Compound & Symmetry & Functional & Photon energy at which the direct absorption coefficient reaches 1 μm⁻¹ [eV] & Calculated blueshift of the absorption onset from the bandgap [eV] & Photon energy at which the direct absorption coefficient reaches 10 μm⁻¹ [eV] & Direct absorption coefficient at 589 nm [per μm] & Ideal solar cell efficiency η (thickness L = 0.5 μm, direct absorption) [%] \\
\hline
C₁₂H₁₄N₄O₄Zn & #15 & r²SCAN+rVV10 shifted to the HSE06 gap & 5.09 & 0.41 & 6.04 & 0.00 & 0.0 \\
Sr4O(SeO3)Se2 & Pm & r²SCAN shifted to the HSE06 gap & 3.72 & 0.37 & 4.07 & 0.00 & 0.8 \\
C₁₇H₂₁N & #2 & r²SCAN+rVV10 shifted to the HSE06 gap & 4.87 & 0.03 & 5.59 & 0.00 & 0.0 \\
Rb2LiAuH4 & Fddd & r²SCAN shifted to the HSE06 gap & 3.27 & 0.33 & 3.85 & 0.00 & 2.2 \\
AcCs₃Np₂O₉ & #164 & r²SCAN shifted to the HSE06 gap & 4.03 & 0.57 & 4.13 & 0.00 & 0.1 \\
BiGaO₉Se₃ & #19 & r²SCAN shifted to the HSE06 gap + SOC & 4.49 & 0.02 & 4.63 & 0.00 & 0.0 \\
AgCl₆HfLi & #163 & r²SCAN shifted to the HSE06 gap & 4.54 & 0.28 & 4.74 & 0.00 & 0.0 \\
CrF₆Sr₂ & #136 & r²SCAN+U shifted to the HSE06 gap & 6.09 & 2.82 & 8.56 & 0.00 & 0.4 \\
Be₂O₆PaRb₃ & #164 & r²SCAN shifted to the HSE06 gap & 5.06 & 0.81 & 5.29 & 0.00 & 0.0 \\
Cl₆CrCuRb & #5 & r²SCAN+U+rVV10 shifted to the HSE06 gap & 2.88 & 0.03 & 3.69 & 0.00 & 2.6 \\
BeCl₄KTl & #11 & r²SCAN+rVV10 shifted to the HSE06 gap & 5.83 & 0.03 & 5.94 & 0.00 & 0.0 \\
Na4BeAlSi4O12Cl & I-4 & r²SCAN shifted to the HSE06 gap & 6.98 & 0.54 & 8.08 & 0.00 & 0.0 \\
F₉Li₂PdRb₃ & #164 & r²SCAN shifted to the HSE06 gap & 4.09 & 0.28 & 4.51 & 0.00 & 0.0 \\
F₄FeRb₂ & #139 & r²SCAN+U shifted to the HSE06 gap & 6.09 & 2.49 & 6.67 & 0.00 & 0.0 \\
CsH₃Li₂O₃ & #11 & r²SCAN shifted to the HSE06 gap & 6.22 & 0.07 & 7.10 & 0.00 & 0.0 \\
AsO₉V₃ & #9 & r²SCAN shifted to the HSE06 gap & 3.44 & 0.04 & 4.37 & 0.00 & 1.4 \\